First-principles data

Task: estimate the mBEEF result for orthorhombic Al2 Ga1 N1 P2 in Imm2.
Answer: average volume per atom 17 A^3/atom